Simulation summary

Compound, Symmetry, Functional, Total magnetic moment [μB per formula unit]
Cm6WO12, R-3, r2SCAN, 0.00
CmBS3, Pna2_1, r2SCAN, 0.00
AmCmV2O8, I-4m2, r2SCAN, 0.00
CmOBr, P4/nmm, r²SCAN+rVV10, 0.00